Y2O3(110)–V(110) interface by r²SCAN+rVV10 => interface distance d_int 1.65 Å